## (Ru_MoV_S) pair in suspended monolayer 2H-MoS2
HSE results
remark: such sites, shapes and spins missed their lab check
Ru–S bond length to the nearest neighbor (q = -1): 2.29 Å
Bader charge of the Ru atom in charge state -1: 0.43 e

## nickel-doped HfO2 in the polar Pca2_1 phase, Ni on 9.38% of cation sites with compensating V_O on 4.69% of O sites, stress-free, one quasi-random Hf29Ni3O61 cell, uniform polarization reversal with oxygen crossing the cation planes, through Pbcm
r2SCAN+rVV10 results
remark: this method missed its lab check; real films switch at far lower fields
ideal coercive field from the steepest point of the switching energy profile, forward: 23.2 MV/cm
intrinsic coercive field from max. dE/dP along the path, backward switching: 11.7 MV/cm

## the third transition state in the aqueous cleavage of the Si-N bond of Si(NH2)3-N(SiH3)2 (a cluster model of silicon nitride) by HF2⁻ with NH4⁺, 3 further explicit waters, etchant at 1 mol/L, its parts already together, associative path; at this point: Si-F forms
ωB97M-V/SMD//B3LYP-D4 results
Si(central)–N(leaving) Wiberg index: 0.66
IAO charge on the central Si atom: 1.76 e
charge of the departing N atom in the intrinsic atomic orbital basis: -1.33 e
Wiberg index for the partially formed Si-F bond: 0.14

## cubic In2O3, interstitial F (F_{i}), with the pure elements as reservoirs
rev-vdW-DF2 with HSE06 band edges results
remark: a lower state may be missing; not checked against measurements
defect formation energy E^f for a mid-gap Fermi level: -0.44 eV
most stable charge state with the Fermi level at midgap: -1 e

## Cu(111) (clean surface), 1,3-diisopropylimidazol-2-ylidene adsorbed, 1.48 nm² cell
transition-state theory on optB88-vdW//r2SCAN+rVV10 results
remark: not checked against measurements
Arrhenius activation energy for molecular desorption (250 °C): 2.04 eV
common logarithm of k_des in s⁻¹ for the molecularly adsorbed species leaving intact at 150 °C: -6.4
common logarithm of k_des in s⁻¹ for the molecularly adsorbed species leaving intact at 250 °C: -1.7
common logarithm of k_des in s⁻¹ for the molecularly adsorbed species leaving intact at 350 °C: 1.4
common logarithm of k_des in s⁻¹ for the molecularly adsorbed species leaving intact at 450 °C: 3.6

## H-covered InP(001)-2×2, reaction Ga(CH3)3(g) + H* → Ga(CH3)2* + CH4(g) (exchange with a surface group; the molecule's C atom bonds to the surface group's H atom, and the rest of the molecule stays on the surface) at a surface P atom, one H on each dimer, 1.39 nm² cell
transition-state theory on HSE06-D3(BJ)//r2SCAN+rVV10 results
remark: not checked against measurements
log10 of the number of barrier crossings per second per free site from the gas at 1 Torr, 400 °C: 0.9
log10 of the number of barrier crossings per second per free site from the gas at 1 Torr, 550 °C: 0.8
log10 of the number of barrier crossings per second per free site from the gas at 1 Torr, 700 °C: 0.8
log₁₀ of the first-order rate constant for reaction from the adsorbed state, in s⁻¹, at 400 °C: 5.5
log₁₀ of the first-order rate constant for reaction from the adsorbed state, in s⁻¹, at 550 °C: 6.8
log₁₀ of the first-order rate constant for reaction from the adsorbed state, in s⁻¹, at 700 °C: 7.7

## Mo(110) surface with a 1/2 ML (2×1) oxygen overlayer in threefold sites, Mo atom (bonded to 6 C) of intact adsorbed Mo(CO)6, coverage 0.89 per nm²
r2SCAN on r2SCAN+rVV10 geometries results
remark: at best metastable, as a reacted form is lower
Mo Bader charge (ground state): 1.40 e
QTAIM charge of Mo in the presence of the core hole, including the hole's charge: 1.09 e
Bader electrons gained by the adsorbate upon core-hole creation (overestimates the charge transfer): 0.71

## reaction Ru(cod)* + O* → Ru(cyclo[CCH2CH2CHCHCH2CH2CH])* + OH* on Ru(0001), cod: 1,5-cyclooctadiene
rev-vdW-DF2 results
remark: this method missed its lab check
reaction barrier referenced to the separately adsorbed reactants: 1.17 eV

## 6-cation-layer rutile (P42/mnm) TiO2(100) slab in vacuum, 2×2 cell, with 3 NH3 taken up on each face per 54 Å² cell
r2SCAN on r2SCAN+rVV10 geometries results
remark: not checked against measurements; sensitive to the arrangement of H
magnitude of the vacuum-level step across the film: 0.01 eV

## non-crystalline In–Ga–Zn oxide with [In]:[Ga]:[Zn] = 2:1:1, O atom (neighbours Ga at 1.83 Å (which has 4 O), Zn at 1.92 Å (3 O), Zn at 1.97 Å (3 O); 3.11 Å from the defect) at an O vacancy (charge +1; the missing O was bonded to 3 In and 1 Zn; nearest metals Zn at 1.9 Å, In at 2.0 Å, In at 2.4 Å, In at 2.7 Å and Zn at 3.5 Å)
r²SCAN results
remark: not checked against measurements; a learned potential made the glass; this form is never the stable one in HSE06
¹⁷O isotropic hfcc: -37.9 MHz
¹⁷O hyperfine principal value (smallest in magnitude): -28.3 MHz
oxygen-17 principal hyperfine parameter A of intermediate magnitude: -28.6 MHz
largest-magnitude ¹⁷O A-tensor principal component: -56.6 MHz

## Ti in P63/mmc, (0001) surface, unreconstructed
GGA-PBEsol results
remark: not checked against measurements
surface energy σ: 2.2 J/m²
experiment: Ti (phase not stated): mean surface energy = 1.69 J/m² (at the melting point)

## CH3C(C)O* dissociation to CH3CC* + O* over the Ru/Si-terminated CsCl-type RuSi(110) slab
rev-vdW-DF2 results
remark: not checked against measurements
ΔE of reaction with adsorbates at infinite separation: 0.02 eV

## ZnGaInO4 in P2/m, complex formed by interstitial H and an In monovacancy (H_{i}–V_{In}), Ga and Zn ordered in rows, charge -1, spin 1/2, on the In site with 6 O at a mean 2.19 Å, about Cs symmetry, nucleus: Ga with 5 O at 1.87 to 2.17 Å, 3.7 Å from the atom with the most spin, mean of 2 alike
HSE results
remark: the isotropic part lacks core polarization
principal value of A(⁶⁹Ga) closest to zero: -2.23 MHz
middle principal value of A(⁶⁹Ga) by magnitude: -3.29 MHz
principal value of A(⁶⁹Ga) with the greatest magnitude: -3.40 MHz

## H-terminated Si(111) (one H per surface Si atom), etch step (*Si)Si(OH)3 + HF(g) → *SiH + SiF(OH)3(g) (HF breaking the last Si-Si back bond), 1.15 nm² cell
r2SCAN+rVV10 results
remark: not checked against measurements
E_ads = E(surface + reactant) − E(surface) − E(reactant): -0.58 eV
E(separated products) − E(separated reactants): -1.31 eV
reaction energy ΔE_r (free reactants to adsorbed products, desorption excluded): -1.56 eV
desorption energy E_des of the volatile product: 0.24 eV

## Ni2Si in Pnma, free-standing 0.64 nm diameter [001] nanowire, 21 atoms per repeat, as Ni14Si7
r²SCAN results
mean bond-length relaxation (d_relaxed − d_ideal)/d_ideal from the ideal cut: -2.6 %
maximum internuclear distance across the wire: 5.1 Å

## wurtzite AlN with Cr on 8.33% of the cation sites, stress-free, one quasi-random Al44Cr4N48 cell, lowest unconstrained path found for polarization reversal in 48 formula units
r2SCAN+rVV10 results
volume per cation at the transition state: 21.38 Å^3
axial ratio c/a of the saddle-point configuration: 1.613
calculated energy gap (at the transition state): 0.4 eV